PET-OMat-S (machine-learned potential) run on SrNi₂Al₉ in #191, neutral Ni monovacancy (VNi), supercell size: 24 atoms, reference: pure elements finished: E_f = 2.1 eV
DFT (PBEsol) run on La5Al2Sn in I4/mcm, neutral Al-on-Sn antisite, 32-atom cell, from the pure elements finished: E_f = 1.4 eV
PET-OMAD-S (machine-learned potential) run on Ba₂Mg₃Ag in #166, neutral Ag monovacancy (VAg), supercell size: 24 atoms, reference: pure elements finished: E_f = 0.8 eV
BEEF-vdW run on SrMg₄Zn in #51, neutral Zn monovacancy (VZn), supercell size: 48 atoms, reference: pure elements (remark: doubtful: it includes the strain energy of another functional's geometry) finished: E_f = 0.7 eV
mBEEF run on VWN₂ in #156, neutral W monovacancy (v_{W}) (site 1 of 3), supercell size: 48 atoms, reference: pure elements (remark: doubtful: it includes the strain energy of another functional's geometry) finished: E_f = 0.7 eV
SevenNet-l3i5 (machine-learned potential) run on MnFeSi2 in P4/mmm, neutral Mn-on-Si antisite, 32-atom cell, from the pure elements finished: E_f = -0.1 eV
r2SCAN meta-GGA run on ordered LaRh₂Ge₁.₅Si₀.₅ in #115, neutral Ge antisite on the Si site (GeSi), supercell size: 40 atoms, reference: pure elements finished: E_f = 0.2 eV
r2SCAN meta-GGA run on BaTa2O6 in P4/mmm, neutral O vacancy (4-fold site), 36-atom cell, from the pure elements finished: E_f = 6.6 eV
PET-OMAD-S (machine-learned potential) run on Y4Se3S in Pm-3m, neutral Se vacancy, 32-atom cell, from the pure elements finished: E_f = 3.6 eV
MACE-MPA-0 (machine-learned potential) run on ordered BaSe₁.₅S₀.₅ in #1, neutral Se monovacancy (VSe) (site 3 of 3), supercell size: 36 atoms, reference: pure elements finished: E_f = 0.7 eV
AM05 run on CuRhF₆ in #148, neutral Rh antisite on the Cu site (RhCu), supercell size: 32 atoms, reference: pure elements finished: E_f = -0.2 eV
HSE06 hybrid DFT run on EuRhSi₃ in #107, neutral Si monovacancy (VSi) (5-fold site), supercell size: 25 atoms, reference: pure elements (remark: doubtful: it includes the strain energy of another functional's geometry) finished: E_f = 1.8 eV
DFT (PBEsol) run on In7AlSb8 in Amm2, neutral In vacancy (site 2 of 4), 32-atom cell, from the pure elements finished: E_f = 2.1 eV
r2SCAN meta-GGA run on ordered Sr₀.₈Ca₀.₂S in #139, neutral S monovacancy (VS) (next to 1 Ca and 5 Sr), supercell size: 30 atoms, reference: pure elements finished: E_f = 5.4 eV
HSE06 hybrid DFT run on VMo₂ in #139, neutral Mo monovacancy (v_{Mo}), 27-atom supercell, Mo-rich conditions (remark: doubtful: it includes the strain energy of another functional's geometry) finished: E_f = 4.6 eV
HSE06 hybrid DFT run on LaZrAs in #129, neutral La antisite on the Zr site (LaZr), supercell size: 24 atoms, reference: pure elements (remark: doubtful: it includes the strain energy of another functional's geometry) finished: E_f = 1.0 eV